First-principles data

HSE06@PBE run on W2SSe3 (P3m1), neutral S vacancy, 24-atom cell finished: calculated maximum bandgap in the neighbourhood of the Fermi energy = 0.925 eV, calculated ε(lowest unoccupied) − ε(highest occupied) = 0.925 eV
HSE03 run on W4SeTe7 (Pm, #6), Cr_W (site 3 of 4), doped with 25% chromium (remark: doubtful) finished: calculated maximum bandgap in the neighbourhood of the Fermi energy = 0.495 eV, calculated ε(lowest unoccupied) − ε(highest occupied) = 0.495 eV
AM05 run on HfTiO4 (Pc), neutral O vacancy (next to 2 Hf and 2 Ti), 24-atom cell finished: calculated maximum bandgap in the neighbourhood of the Fermi energy = 2.232 eV, calculated ε(lowest unoccupied) − ε(highest occupied) = 0.558 eV; vs measured: HfTiO4 (orthorhombic, Pbcn): optical gap = 3.42 eV (film, annealed, indirect allowed transition, XPS Hf:Ti 0.38:0.62, optical absorption)
mBJ run on YAl2N3 (P-3m1, #164) finished: calculated maximum bandgap in the neighbourhood of the Fermi energy = 1.495 eV, calculated ε(lowest unoccupied) − ε(highest occupied) = 1.495 eV
PBEsol run on diindium trisulfide (Cc, #9) finished: calculated maximum bandgap in the neighbourhood of the Fermi energy = 1.550 eV, calculated ε(lowest unoccupied) − ε(highest occupied) = 1.550 eV; vs measured: In2S3 (β, I41/amd): band gap = 2.0 eV (direct)
HSE06@PBE run on Li2CdSiO4 (C2/m, #12), neutral v_O (5-fold site), (001) biaxial strain ε = -2.4% (indexed on the ordered crystal's axes), 24 atoms per cell finished: calculated maximum bandgap in the neighbourhood of the Fermi energy = 2.047 eV, calculated ε(lowest unoccupied) − ε(highest occupied) = 2.047 eV
r2SCAN run on Bi2Sb2S3Te3 (Cm, #8), neutral v_Sb (site 2 of 2), 30-atom supercell finished: calculated maximum bandgap in the neighbourhood of the Fermi energy = 0.485 eV, calculated ε(lowest unoccupied) − ε(highest occupied) = 0.000 eV
revPBE run on Hf3Si3N8 (R3, #146) finished: calculated maximum bandgap in the neighbourhood of the Fermi energy = 2.855 eV, calculated ε(lowest unoccupied) − ε(highest occupied) = 2.855 eV
HSE06 run on GeSi9 (Imm2, #44) finished: calculated maximum bandgap in the neighbourhood of the Fermi energy = 1.265 eV, calculated ε(lowest unoccupied) − ε(highest occupied) = 1.265 eV
HSE06@PBE run on Cd4S3Se (P-43m, #215) finished: calculated maximum bandgap in the neighbourhood of the Fermi energy = 1.710 eV, calculated ε(lowest unoccupied) − ε(highest occupied) = 1.710 eV
HSE06@PBE run on GaB2AsSb2 (Cm, #8), neutral Ga_B, 30-atom supercell finished: calculated maximum bandgap in the neighbourhood of the Fermi energy = 0.979 eV, calculated ε(lowest unoccupied) − ε(highest occupied) = 0.979 eV
GFN1-xTB (tight binding) run on W4SSe7 (P3m1, #156) finished: calculated maximum bandgap in the neighbourhood of the Fermi energy = 1.135 eV, calculated ε(lowest unoccupied) − ε(highest occupied) = 1.135 eV